Simulation summary

[LAK with a full core hole on r²SCAN geometries] underdense amorphous InGaZnO4 of density 5.53 g/cm³, O atom (neighbours Ga at 1.84 Å (which has 4 O), Zn at 1.96 Å (4 O), In at 2.15 Å (5 O)), defect-free, quenched sample 4, 1 eV broadening, energy scale calibrated to ZnO's measured peak (remark: such values missed their lab check; a learned potential made the glass): photon energy at which the O K-edge absorption cross section first reaches 0.25 Mb = 531.57 eV, O K-edge XAS centroid (528–548 eV) = 538.46 eV, O K-edge XANES peak energy (peak 1 of 4) = 533.2 eV, O K-edge absorption peak energy (2nd of 4 peaks) = 538.4 eV, energy of the 3rd of 4 absorption maxima at the oxygen K edge = 540.8 eV, energy of the 4th of 4 peaks in the oxygen K-edge X-ray absorption spectrum = 545.2 eV